rMS-RPBEl gives a (100) slab of Pd1 Pt2 Ti2 (P4/mbm) (film thickness 3.6 Å) (remark: doubtful: it includes the strain energy of another functional's geometry) an E_surf of 1.86 J m-2.
MACE-MPA-0 (machine-learned potential) gives the (110) surface of PtHg (P4/mmm) (8.4 Å film) an E_surf of 0.75 J m-2.
GGA-PBEsol gives a (11-20) slab of Ca1 Cl3 Rb1 (R3c) (film thickness 11.3 Å) an E_surf of 0.27 J m-2.
HSE predicts that the (001) surface of PbPo (Fm-3m) (13.1 Å film) has an E_surf of 0.12 J m-2.
r²SCAN predicts that a (010) slab of Ir2 S3 (Pbcn) (film thickness 9.0 Å) has an E_surf of 1.46 J m-2.
r2SCAN+D4 gives a (100) slab of Cd1 S3 Zn2 (Imm2) (film thickness 3.9 Å) an E_surf of 0.51 J m-2.
HISS predicts that a (010) slab of Cd3 Se2 Te3 Zn2 (Imm2) (film thickness 8.7 Å) (remark: doubtful: it includes the strain energy of another functional's geometry) has an E_surf of 0.29 J m-2.
BEEF-vdW predicts that a (101) slab of Co1 P1 Ta4 (P4/mcc) (film thickness 5.7 Å) (remark: doubtful: it includes the strain energy of another functional's geometry) has an E_surf of 2.64 J m-2.
PET-OMAD-S (machine-learned potential) predicts that the (311) surface of Pd2P (Fm-3m) (8.5 Å film) has an E_surf of 1.26 J m-2.
HISS gives a (110) slab of Ru5 Sc1 V4 (P4/mmm) (film thickness 8.5 Å) (remark: doubtful: it includes the strain energy of another functional's geometry) an E_surf of 2.34 J m-2.
HSE predicts that a (100) slab of Cr1 Cu8 (I4/mmm) (film thickness 7.6 Å) (remark: doubtful: it includes the strain energy of another functional's geometry) has an E_surf of 1.55 J m-2.
HISS+SOC gives a (100) slab of Bi2 K1 O4 Rb1 (C2) (film thickness 9.8 Å) (remark: doubtful: it includes the strain energy of another functional's geometry) an E_surf of 0.40 J m-2.
HSE gives a (110) slab of Al3 Co2 Ru1 (P4/mmm) (film thickness 8.2 Å) (remark: doubtful: it includes the strain energy of another functional's geometry) an E_surf of 2.51 J m-2.
HISS+SOC predicts that a (11-20) slab of Cd1 Ga1 Sb1 Se1 (R3m) (film thickness 6.5 Å) (remark: doubtful: it includes the strain energy of another functional's geometry) has an E_surf of 0.48 J m-2.
HSEsol predicts that a (001) slab of Ag1 Cu3 In1 (P-1) (film thickness 6.1 Å) (remark: doubtful: it includes the strain energy of another functional's geometry) has an E_surf of 1.14 J m-2.
DFT-LDA predicts that the (100) surface of PdAu2Al6 (Immm) (8.5 Å film) (remark: doubtful: it includes the strain energy of another functional's geometry) has an E_surf of 1.45 J m-2.